First-principles data

| formula | case | method | remark | result |
|---|---|---|---|---|
| monoclinic HfO2 | pair made of C substituting for O and S substituting for O, charge +1, at a 3-fold site of O, C1 symmetry, local vibrational mode: the only one, shared by the defect's C and S | DFT (r2SCAN) | its lab check passed, but had no case like this; may lie within the host's longitudinal optical band | harmonic frequency shift Δω for ³⁴S relative to ³²S at the defect's sulfur site -4.7 cm-1 |
| hafnium at the coincidence-lattice interface of copper (111) with the nitrogen-terminated (111) face of TiN | solute coverage 1 atom per 0.66 nm², 4:3 coincidence cell, 30° rotation, TiN strained -2.4% and -2.4% | DFT (r2SCAN) | not checked against measurements; an idealized interface, with no sites tried inside the TiN; the two sides sheared, so it depends on the coverage | ΔE_seg^s, bulk Cu substitutional site → TiN fracture surface (negative if segregation is favored) -4.16 eV |
| tetragonal polymorph of Hf0.5Zr0.5O2 (P42/nmc) | epitaxially strained to the (101) plane of the polar phase at -3% biaxial strain, in its own lowest-energy orientation, single Hf16Zr16O64 SQS | HSE06 on r2SCAN+rVV10 geometries | not checked against measurements | calculated band gap Eg 5.95 eV |
| Si | Cd at an interstitial site, overall spin moment 1 μB when the defect charge is +1, 0 μB when it is 0, metastable arrangement when it is 0 | DD-r2SCAN | one charge is never the lowest (negative U); such values missed their lab check | ΔE_rel at q = +1, initial geometry q = 0 0.01 eV; electron–phonon coupling strength (Huang–Rhys factor) in charge state +1, from the geometry of charge state 0 0.24; energy of the effective phonon mode at charge +1, 1D configuration coordinate for the +1/0 transition 32 meV; ΔE_rel at q = 0, initial geometry q = +1 0.01 eV; electron–phonon coupling strength (Huang–Rhys factor) in charge state 0, from the geometry of charge state +1 0.24; energy of the effective phonon mode at charge 0, 1D configuration coordinate for the +1/0 transition 32 meV |